{"compound": "Ag2CuSnS4", "space_group": "Fmm2", "method": "BEEF-vdW", "calculated VBM–CBM gap [eV]": 0.00}
{"compound": "ZrAgZnIn", "space_group": "Cmm2", "method": "HSE06", "calculated VBM–CBM gap [eV]": 0.00}
{"compound": "Hf₃TeSe₈", "space_group": "R-3m", "method": "HSE12", "calculated VBM–CBM gap [eV]": 1.75}
{"compound": "Cu₂ZnHfS₄", "space_group": "I-42m", "system": "+1.6% (001) biaxial strain, out-of-plane dimension fixed", "method": "HSE12s+SOC", "calculated VBM–CBM gap [eV]": 2.49}
{"compound": "Zn₄S₃Se", "space_group": "P-4m2", "system": "at p = 4 GPa", "method": "HSE06", "calculated VBM–CBM gap [eV]": 3.15}
{"compound": "CaMg₃As₂N₆", "space_group": "P1", "method": "r²SCAN", "calculated VBM–CBM gap [eV]": 3.10}
{"compound": "HfTiNbN₃", "space_group": "I4mm", "method": "AM05", "calculated VBM–CBM gap [eV]": 0.00}
{"compound": "MgHg₂Cl₆", "space_group": "C2/m", "method": "r2SCANh", "calculated VBM–CBM gap [eV]": 3.47}